Computed values

* NbTa2CN2 in P-6m2, no. 187: PET-OMat-S (machine-learned potential) C44 170.8 GPa, polycrystalline Poisson's ratio ν (Hill average) 0.241, longitudinal sound velocity vl (polycrystalline) 6.838 km s⁻¹, speed of sound (shear waves, polycrystal) 3.994 km s⁻¹, Debye temperature (elastic) 589.5 K
* MgHg2Te3 in I-4m2, no. 119: DFT-PBEsol C44 17.48 GPa, polycrystalline Poisson's ratio ν (Hill average) 0.353, longitudinal sound velocity vl (polycrystalline) 2.947 km s⁻¹, speed of sound (shear waves, polycrystal) 1.403 km s⁻¹, Debye temperature (elastic) 144.8 K